DFT results

## hexagonal YZnAl intermetallic [No. 194]
DFT-r2SCAN results
remark: has imaginary modes; without LO-TO splitting
highest-frequency Γ mode without LO–TO splitting: 304 cm⁻¹

## A15 Mo3Sn [Pm-3n]
DFT-r2SCAN results
remark: without LO-TO splitting
highest-frequency Γ mode without LO–TO splitting: 243 cm⁻¹

## rhombohedral CsBiF<sub>6</sub> (cesium bismuth fluoride) [No. 148]
DFT-r2SCAN results
remark: without LO-TO splitting
highest-frequency Γ mode without LO–TO splitting: 551 cm⁻¹

## BaNiO3-type BaTiSe<sub>3</sub>
r2SCAN+rVV10 results
remark: has imaginary modes; without LO-TO splitting
highest-frequency Γ mode without LO–TO splitting: 356 cm⁻¹

## half-Heusler ErPdSb
DFT-r2SCAN results
remark: without LO-TO splitting
highest-frequency Γ mode without LO–TO splitting: 150 cm⁻¹

## tetragonal Cu<sub>2</sub>BeGeTe<sub>4</sub> [No. 82]
r2SCAN+rVV10 results
remark: without LO-TO splitting
highest-frequency Γ mode without LO–TO splitting: 446 cm⁻¹

## orthorhombic Sr<sub>2</sub>GeSe<sub>4</sub> [No. 40]
r2SCAN+rVV10 results
remark: without LO-TO splitting
highest-frequency Γ mode without LO–TO splitting: 286 cm⁻¹

## BaLa2Ti3O10 [Cmcm]
DFT-r2SCAN results
remark: without LO-TO splitting
highest-frequency Γ mode without LO–TO splitting: 879 cm⁻¹

## NaCu(IO3)3 [P-1]
DFT-r2SCAN results
remark: without LO-TO splitting
highest-frequency Γ mode without LO–TO splitting: 826 cm⁻¹

## triclinic CaMgP<sub>2</sub>O<sub>7</sub> [No. 2]
DFT-r2SCAN results
remark: without LO-TO splitting
highest-frequency Γ mode without LO–TO splitting: 1185 cm⁻¹

## monoclinic TeSe<sub>3</sub>O<sub>9</sub> [No. 9]
DFT-r2SCAN results
remark: without LO-TO splitting
highest-frequency Γ mode without LO–TO splitting: 953 cm⁻¹

## orthorhombic MnPtO<sub>4</sub> (manganese platinum oxide) [No. 65]
r2SCAN+U results
remark: has imaginary modes; without LO-TO splitting
highest-frequency Γ mode without LO–TO splitting: 730 cm⁻¹